Computed values

With LDA, we obtain for the (100) surface plane of PdSn4 in P4/nbm, #125 (12.9 Å thick film) a work function Φ of 4.44 eV.
With HSE06, we obtain for the (010) surface plane of Zr4Zn2S in C2/m, #12 (9.4 Å thick film) a work function Φ of 3.28 eV.
With PBEsol, we obtain for a thin film exposing the (11-20) face of Ba3Au (about 14 Å thick, with silver in place of the outermost gold) a work function Φ of 2.52 eV.
With PBEsol, we obtain for the (100) surface of Co3Ga2Ge2 in Immm (7.8 Å film) a work function Φ of 4.76 eV.
Calculations on the (001) surface plane of CaIrGaAl in C2/m, #12 (14.2 Å thick film) with PBEsol yield a work function Φ of 3.98 eV.
With SOGGA, we obtain for the (110) surface plane of Co2CuAl3 in P4/mmm, #123 (10.0 Å thick film) a work function Φ of 4.84 eV.
Calculations on the (100) surface plane of Ni4Cu3 in I4/mmm, #139 (6.2 Å thick film) with HSE06 (remark: doubtful) yield a work function Φ of 4.20 eV.
With HSE06, we obtain for the (10-11) surface of Y2Hf2Ir3 in R-3m (11.7 Å film) a work function Φ of 3.10 eV.
With optPBE-vdW, we obtain for the (100) surface plane of Ta3Ge2 in P4/mbm, #127 (6.8 Å thick film) a work function Φ of 4.64 eV.
With HISS, we obtain for a two-dimensional structure of ReOF2 in C2/m, #12 (number of layers: 2) (remark: doubtful) a work function Φ of 7.56 eV.
Calculations on a thin film exposing the (11-20) face of Ru2Co2NiAl5 (thickness ≈ 8 Å, indices referred to the ordered cell, Ga substituted for the outermost Al) with HSE06 yield a work function Φ of 4.74 eV.
Calculations on the (100) surface plane of Co2Ni8Zn in C2/m, #12 (18.2 Å thick film) with N12 yield a work function Φ of 4.15 eV.
With HISS, we obtain for a thin film exposing the (110) face of VRu (ca. 13 Å thick) a work function Φ of 4.76 eV.
Calculations on a thin film exposing the (100) face of Ca2AlF8 (slab thickness of about 13 Å, surface indexed in the ordered cell) with SG4 yield a work function Φ of 7.35 eV.
With PBEsol, we obtain for the (110) surface plane of Zr2Co3Si4 in Cmce, #64 (9.6 Å thick film) a work function Φ of 4.44 eV.
Calculations on the (010) surface of CaMg2Rh in Pnma (11.7 Å film) with r2SCAN yield a work function Φ of 3.33 eV.
Calculations on a (110) film of ScIrGa2 (about 8 Å thick (on the ordered crystal's own axes), with Mg for the outermost Sc) with HSE06 yield a work function Φ of 3.81 eV.
Calculations on a thin film exposing the (010) face of Ti2Al (ca. 9 Å thick) with r2SCAN yield a work function Φ of 4.43 eV.
With r2SCAN, we obtain for the (11-20) surface of NbV2C2 in R-3m (6.0 Å film) a work function Φ of 3.65 eV.
Calculations on the (11-20) surface of ScVB4 in P6/mmm (9.1 Å film) with HSE12 yield a work function Φ of 4.64 eV.
With PBEsol, we obtain for the (11-20) surface of Ti4GaC2Se in P-6m2 (7.8 Å film) a work function Φ of 3.51 eV.
Calculations on the (110) surface plane of MgY5Sc4 in P4/mmm, #123 (9.7 Å thick film) with HISS yield a work function Φ of 2.77 eV.
With r2SCAN+rVV10, we obtain for the (10-10) surface plane of Sc3Pd2Ni in P-3m1, #164 (11.8 Å thick film) a work function Φ of 3.41 eV.
With rVV10, we obtain for a thin film exposing the (0001) face of Co2AlGe2 (thickness ≈ 9 Å, indices referred to the ordered cell, Sn substituted for the outermost Ge) a work function Φ of 4.29 eV.